DFT results

According to HSE06 + SOC, In0.5Al0.1875Ga0.3125As/In0.125Al0.75Ga0.125As0.8125Sb0.1875 on InP(001) has an electron barrier from the first layer into the second of 0.663 eV, a hole barrier from the first layer into the second of 0.0225 eV, a calculated first layer's gap of 0.931 eV and a calculated second layer's gap of 1.62 eV.
According to r2SCAN+rVV10, Sr3SnO (100) deposited on ZrB2 (11-20), lattice match 2 has a work of separation of 2.13 J/m², a shortest distance across of 2.39 Å and a contact potential of -1.17 eV.
According to HSE06 + SOC, In0.3125Ga0.6875As/In0.4375Al0.5625As0.5P0.5 on In0.25Ga0.75As(001) has an electron barrier from the first layer into the second of 0.607 eV, a hole barrier from the first layer into the second of 0.537 eV, a calculated first layer's gap of 0.809 eV and a calculated second layer's gap of 1.95 eV.
At the r2SCAN level, orthorhombic TmNi2RuBe2 (Cmmm) shows a volume of 12.5 Å³/atom.